DFT results

Formula	Symmetry	Case	Theory	Result
CsScO2	R-3m	-	MACE-MPA-0 (machine-learned potential)	formation energy -2.66 eV per atom
WGaI6	F-43m	-	r²SCAN	formation energy -0.22 eV per atom
Y2FeC	No. 71	ferromagnetic	AM05	magnetic moment 0.16 μB per atom
MgHg7Te8	I-42m	on the lattice of MgCd7Te8	HSE	theoretical band gap 0.31 eV